{"formula": "rhombohedral ordered Ta0.5Nb0.5B", "sg": "R-3m, No. 166", "xc": "DFT-PBE", "density [g/cm³]": 10.05, "mean distance to the nearest neighbour [Å]": 2.302, "lattice constant a [Å]": 3.256, "lattice constant c [Å]": 15.94, "mean distance from the B site to its 6 nearest neighbours [Å]": 2.302}
{"formula": "Zr2PtNi", "sg": "P4/mmm", "xc": "DFT-PBEsol", "density [g/cm³]": 10.62, "mean distance to the nearest neighbour [Å]": 2.791, "lattice constant a [Å]": 3.277, "lattice constant c [Å]": 6.352, "mean distance from the Ni site to its 8 nearest neighbours [Å]": 2.772}
{"formula": "orthorhombic In4PAs2Sb", "sg": "Amm2, No. 38", "xc": "DFT-PBE", "density [g/cm³]": 5.191, "mean distance to the nearest neighbour [Å]": 2.657, "lattice constant a [Å]": 4.413, "lattice constant b [Å]": 8.844, "lattice constant c [Å]": 12.49, "mean distance from the In site to its 4 nearest neighbours [Å]": 2.707}
{"formula": "orthorhombic PbIn2P2", "sg": "Cmcm, No. 63", "xc": "DFT-PBEsol", "density [g/cm³]": 6.803, "mean distance to the nearest neighbour [Å]": 2.572, "lattice constant a [Å]": 3.251, "lattice constant b [Å]": 13.38, "lattice constant c [Å]": 11.19, "mean distance from the In site to its 2 nearest neighbours [Å]": 2.744}
{"formula": "Ru4BiP", "sg": "P4mm", "xc": "DFT (r2SCAN)", "density [g/cm³]": 11.17, "mean distance to the nearest neighbour [Å]": 2.387, "lattice constant a [Å]": 3.866, "lattice constant c [Å]": 6.410, "mean distance from the Bi site to its 9 nearest neighbours [Å]": 2.806}
{"formula": "tetragonal WSO6", "sg": "P4mm, No. 99", "xc": "DFT-PBEsol", "density [g/cm³]": 5.410, "mean distance to the nearest neighbour [Å]": 1.607, "lattice constant a [Å]": 4.849, "mean distance from the S site to its 5 nearest neighbours [Å]": 1.582}
{"formula": "TaCd3", "sg": "Pm-3m", "case": "+1% biaxial strain in the (001) plane", "xc": "DFT (r2SCAN)", "density [g/cm³]": 11.01, "mean distance to the nearest neighbour [Å]": 3.013, "shortest distance from Cd to its first shell of neighbours [Å]": 3.013, "longest distance from Cd to its first shell of neighbours [Å]": 3.045, "strain normal to the (001) plane [%]": -1.152}
{"formula": "4H-zinc selenide", "sg": "P6_3mc, No. 186", "measured": "ZnSe (sphalerite, F-43m): density 5.28 g/cm³", "xc": "DFT-PBEsol", "density [g/cm³]": 5.348, "mean distance to the nearest neighbour [Å]": 2.440, "lattice constant a [Å]": 3.983, "lattice constant c [Å]": 13.05, "mean distance from the Se site to its 4 nearest neighbours [Å]": 2.442}
{"formula": "trigonal CuAgCl2", "sg": "P3m1, No. 156", "xc": "DFT-PBEsol", "density [g/cm³]": 4.694, "mean distance to the nearest neighbour [Å]": 2.332, "lattice constant a [Å]": 3.806, "lattice constant c [Å]": 6.832, "mean distance from the Cl site to its 4 nearest neighbours [Å]": 2.428}
{"formula": "monoclinic In2CuAgNi4", "sg": "Pm, No. 6", "xc": "DFT-PBEsol", "density [g/cm³]": 9.792, "mean distance to the nearest neighbour [Å]": 2.557, "lattice constant a [Å]": 5.324, "lattice constant b [Å]": 4.303, "lattice constant c [Å]": 5.383, "β of the conventional cell [°]": 119.0}
{"formula": "LaNbO4", "sg": "Cmmm", "measured": "LaNbO4 (monoclinic, C2/c): density 5.906 g/cm³ (powder, X-ray density, XRD unit cell)", "xc": "DFT-PBE", "density [g/cm³]": 5.469, "mean distance to the nearest neighbour [Å]": 2.062, "lattice constant a [Å]": 7.261, "lattice constant b [Å]": 7.472, "lattice constant c [Å]": 3.311, "mean distance from the La site to its 6 nearest neighbours [Å]": 2.397}
{"formula": "orthorhombic GaIn3SbAs3", "sg": "Pmm2, No. 25", "xc": "DFT-PBEsol", "density [g/cm³]": 5.579, "mean distance to the nearest neighbour [Å]": 2.610, "lattice constant a [Å]": 4.305, "lattice constant b [Å]": 4.312, "lattice constant c [Å]": 12.20, "mean distance from the Sb site to its 4 nearest neighbours [Å]": 2.770}
{"formula": "Pd3NiGeSi3", "sg": "Pm", "xc": "DFT-PBEsol", "density [g/cm³]": 7.807, "mean distance to the nearest neighbour [Å]": 2.386, "lattice constant a [Å]": 5.508, "lattice constant b [Å]": 3.432, "lattice constant c [Å]": 6.017, "β of the conventional cell [°]": 90.02}
{"formula": "PbSrTi2O6", "sg": "P4mm", "xc": "DFT-PBE", "density [g/cm³]": 6.398, "mean distance to the nearest neighbour [Å]": 2.048, "lattice constant a [Å]": 3.928, "mean distance from the Pb site to its 12 nearest neighbours [Å]": 2.844}
{"formula": "dhcp aluminum", "measured": "Al (phase not stated): density 2.7 g/cm³ (293 K, cubic)", "xc": "DFT (r2SCAN)", "density [g/cm³]": 2.814, "mean distance to the nearest neighbour [Å]": 2.818, "lattice constant a [Å]": 2.818, "lattice constant c [Å]": 9.260, "shortest distance from Al to another atom [Å]": 2.818}
{"formula": "ScZrGa2", "sg": "Pmmm", "xc": "DFT-PBEsol", "density [g/cm³]": 6.321, "mean distance to the nearest neighbour [Å]": 2.905, "lattice constant a [Å]": 3.045, "lattice constant b [Å]": 3.926, "lattice constant c [Å]": 6.057, "mean distance from the Zr site to its 12 nearest neighbours [Å]": 2.958}
{"formula": "orthorhombic W2VTa", "sg": "Pmmm, No. 47", "xc": "DFT (r2SCAN)", "density [g/cm³]": 15.78, "mean distance to the nearest neighbour [Å]": 2.733, "lattice constant a [Å]": 3.161, "lattice constant b [Å]": 4.459, "lattice constant c [Å]": 4.476, "mean distance from the V site to its 8 nearest neighbours [Å]": 2.736}
{"formula": "orthorhombic SnRb2Br3I3", "sg": "Fmm2, No. 42", "xc": "DFT-PBE", "density [g/cm³]": 3.990, "mean distance to the nearest neighbour [Å]": 3.038, "lattice constant a [Å]": 11.28, "lattice constant c [Å]": 11.57, "mean distance from the Rb site to its 12 nearest neighbours [Å]": 4.063}
{"formula": "Mg3Hg5O8", "sg": "Pm", "xc": "DFT-PBE", "density [g/cm³]": 7.935, "mean distance to the nearest neighbour [Å]": 2.092, "lattice constant a [Å]": 8.490, "lattice constant b [Å]": 3.479, "lattice constant c [Å]": 8.582, "β of the conventional cell [°]": 96.39}
{"formula": "cubic ScTlK2Br6", "sg": "Fm-3m, No. 225", "xc": "DFT-PBEsol", "density [g/cm³]": 3.636, "mean distance to the nearest neighbour [Å]": 2.946, "lattice constant a [Å]": 11.38, "mean distance from the Sc site to its 6 nearest neighbours [Å]": 2.618}
{"formula": "rutile-type cobalt(II) fluoride", "measured": "density 4.46 g/cm³ (tetragonal), a = 4.695, c = 3.18 Å (rutile)", "xc": "DFT (r2SCAN)", "density [g/cm³]": 4.647, "mean distance to the nearest neighbour [Å]": 2.004, "lattice constant a [Å]": 4.663, "lattice constant c [Å]": 3.185, "mean distance from the Co site to its 6 nearest neighbours [Å]": 2.036}
{"formula": "cubic AlAgNi2", "sg": "Fm-3m, No. 225", "xc": "DFT-PBEsol", "density [g/cm³]": 8.295, "mean distance to the nearest neighbour [Å]": 2.541, "lattice constant a [Å]": 5.867, "mean distance from the Ag site to its 8 nearest neighbours [Å]": 2.541}
{"formula": "Pb3Sn", "sg": "R3m", "xc": "DFT-PBE", "density [g/cm³]": 7.371, "mean distance to the nearest neighbour [Å]": 2.981, "lattice constant a [Å]": 4.896, "lattice constant c [Å]": 24.10, "mean distance from the Pb site to its 4 nearest neighbours [Å]": 3.012}
{"formula": "orthorhombic GaAu", "sg": "Cmmm, No. 65", "xc": "DFT (r2SCAN)", "density [g/cm³]": 11.89, "mean distance to the nearest neighbour [Å]": 2.616, "lattice constant a [Å]": 4.436, "lattice constant b [Å]": 6.056, "lattice constant c [Å]": 2.773, "mean distance from the Ga site to its 10 nearest neighbours [Å]": 2.933}
{"formula": "ScLuAl2O6", "sg": "P-3m1", "xc": "DFT-PBEsol", "density [g/cm³]": 5.733, "mean distance to the nearest neighbour [Å]": 1.918, "lattice constant a [Å]": 3.287, "lattice constant c [Å]": 11.45, "mean distance from the Lu site to its 6 nearest neighbours [Å]": 2.172}
{"formula": "YPt4B", "sg": "P6/mmm", "xc": "DFT-PBEsol", "density [g/cm³]": 15.37, "mean distance to the nearest neighbour [Å]": 2.426, "lattice constant a [Å]": 5.370, "lattice constant c [Å]": 7.615, "mean distance from the Pt site to its first shell of neighbours [Å]": 2.467}
{"formula": "AsSbCl3I3", "sg": "P3", "xc": "PBE+D3(BJ)", "density [g/cm³]": 4.106, "mean distance to the nearest neighbour [Å]": 2.594, "lattice constant a [Å]": 7.097, "lattice constant c [Å]": 6.338, "mean distance from the As site to its 6 nearest neighbours [Å]": 2.717}
{"formula": "hexagonal ScBN2", "sg": "P-62m, No. 189", "xc": "rev-vdW-DF2", "density [g/cm³]": 3.243, "mean distance to the nearest neighbour [Å]": 1.633, "lattice constant a [Å]": 5.255, "lattice constant c [Å]": 5.381, "mean distance from the Sc site to its 3 nearest neighbours [Å]": 2.041}
{"formula": "beta-copper pyroarsenate", "measured": "Cu2As2O7 (monoclinic): density 4.67 g/cm³", "xc": "DFT-PBEsol", "density [g/cm³]": 4.716, "mean distance to the nearest neighbour [Å]": 1.742, "lattice constant a [Å]": 7.239, "lattice constant b [Å]": 8.250, "lattice constant c [Å]": 4.931, "β of the conventional cell [°]": 111.6}
{"formula": "rhombohedral AgZr", "sg": "R-3m, No. 166", "xc": "DFT (r2SCAN)", "density [g/cm³]": 8.260, "mean distance to the nearest neighbour [Å]": 3.003, "lattice constant a [Å]": 3.003, "lattice constant c [Å]": 15.37, "shortest distance from Ag to another atom [Å]": 3.003}
{"formula": "MgNa2SnSe4", "sg": "C2/m", "xc": "DFT-PBE", "density [g/cm³]": 4.335, "mean distance to the nearest neighbour [Å]": 2.786, "lattice constant a [Å]": 14.27, "lattice constant b [Å]": 4.002, "lattice constant c [Å]": 6.867, "β of the conventional cell [°]": 99.48}
{"formula": "ZrRu2N3", "sg": "I4/mmm", "xc": "DFT-PBEsol", "density [g/cm³]": 8.999, "mean distance to the nearest neighbour [Å]": 2.086, "lattice constant a [Å]": 3.052, "lattice constant c [Å]": 13.29, "mean distance from the Ru site to its 6 nearest neighbours [Å]": 2.152}